BaV₂O₅(SeO₃) in #62 by r2SCAN shifted to the HSE06 gap → refractive index na at 589 nm 2.20, refractive index nb at 589 nm 2.21, refractive index for 589 nm light polarised parallel to the c-axis 2.11
Nb₂OTe₄Cl₁₀ in #2 by r2SCAN + spin-orbit coupling → valence-band spin-splitting energy 0.00 meV, VB spin-splitting coefficient α 0.00 eV Å, spin-splitting energy ΔE (CB) 0.00 meV, k-linear conduction-band spin-splitting coefficient 0.00 eV Å
GdNi₂P₂ in #139 by DFT (r2SCAN) → ρλ product along the least favorable axis 17.8 ×10⁻¹⁶ Ω m²
C9H14Cl4 in P-1 by r2SCAN+rVV10 → ΔE(VB1–VB2) 0.01 eV
ZrAl₂B₆ in #191 by DFT (r2SCAN) → shear modulus G 138 GPa, E-modulus 339 GPa, Poisson's ratio ν 0.23, density 4.23 g/cm³, bulk modulus (K) 204 GPa, universal anisotropy index (5G_V/GR + KV/KR − 6) 0.93
Zr₃Ta₃N in #227 by DFT (r2SCAN) → Zr 4d partial density of states at the Fermi level per eV per Zr atom 0.83, Ta 5d partial density of states at the Fermi level per eV per Ta atom 1.03, N 2p partial density of states at the Fermi level per eV per N atom 0.095
Fe₂Ir₃Zn in #123 by DFT (r2SCAN) → reflectivity for light of wavelength 450 nm 56 %, reflectivity for light of wavelength 550 nm 59 %, reflectivity for light of wavelength 633 nm 55 %, reflectivity for light of wavelength 650 nm 55 %
CeCo₉Si₄ in #140 by DFT (r2SCAN) → dNN(Co–Co) 2.26 Å, Co–Si nearest-neighbor distance 2.30 Å, Ce–Co nearest-neighbor distance 3.12 Å
TiFeZn₄ in #216 by DFT (r2SCAN) → bare intraband plasma frequency ħω_p 3.42 eV, energy of the lowest plasmon mode 14.20 eV, plasmonic quality factor −ε1/ε2 at 633 nm 0.46, solar absorptance of an opaque sample 41 %, T_lum (film thickness 10 nm) 27 %, interband ε2 averaged over 800–2500 nm 38
RbPaGeO₅ in #15 by DFT (r2SCAN) → ΔEf -2.8 eV per atom
NiRh₆Pt₅ in #71 by DFT (r2SCAN) → ΔEf 0.0 eV per atom
Li2Cu2ZrS4 in C2/m by DFT (r2SCAN) → effective mass of electrons along the crystallographic b axis 0.28 m_0, electron effective mass along c 0.45 m_0, effective electron mass along a* 3.5 m_0
PuTcB₂ in #62 by DFT (r2SCAN) → absolute value of the nuclear quadrupole coupling constant of boron 0.270 MHz, frequency of the uppermost B NQR line 0.146 MHz
Ag₂HfF₆ in #136 by DFT (r2SCAN) → density 5.62 g/cm³
Bi3O4At in P4/mmm by r2SCAN shifted to the HSE06 gap → calculated excess of the optical onset over the energy gap 0.62 eV, direct absorption edge (α = 10 μm⁻¹) 3.24 eV, direct optical absorption coefficient α at λ = 589 nm 4.8 per μm, ideal PCE at 0.5 μm absorber thickness (direct transitions only) 15.2 %
Zn₂InCr₃S₈ in #166 by DFT (r2SCAN) → absolute value of the nuclear quadrupole coupling constant of indium 30.0 MHz, frequency of the uppermost In NQR line 5.00 MHz, Vzz(Cr) 1.41 ×10²¹ V/m², EFG asymmetry parameter η at the Cr site 0.21, absolute value of the nuclear quadrupole coupling constant of chromium 5.10 MHz, frequency of the uppermost Cr NQR line 2.57 MHz